CaGeSeO<sub>6</sub> [P312] | rVV10 | effective mass of electrons 0.52 m_0
intermetallic TiNi<sub>3</sub>Zn<sub>2</sub> [P4/mmm] | PBEsol | atomic volume 12.0 Å3/atom
NbV3Mo2Si2 [Pmm2] | PET-OMat-S (machine-learned potential) | atomic volume 14.3 Å3/atom
intermetallic Ca<sub>2</sub>PdCuAl<sub>4</sub> [Amm2], V<sub>Ca</sub><sup>0</sup> (next to 10 Al and 3 Pd), 32-atom cell | HISS | N(E) within ~0.4 eV of E<sub>F</sub> 0.324 states/eV per atom
copper silver antimonide Cu<sub>3</sub>AgSb<sub>4</sub> [Cm] | PET-OMat-S (machine-learned potential) | B<sub>0</sub> 72 GPa
InB<sub>2</sub>P<sub>2</sub>As [P3m1] | PBEsol (remark: without LO-TO splitting) | top zone-centre optical mode 705 cm-1
HfMoGe [Pnma], (001) surface, 12.4 Å film | optB86b-vdW (remark: doubtful: it includes the strain energy of another functional's geometry) | γ<sub>surf</sub> 2.40 J m-2
Mg2Pd5Al [Pbam], (100) surface, 10.8 Å film | PET-OMat-S (machine-learned potential) | γ<sub>surf</sub> 1.37 J m-2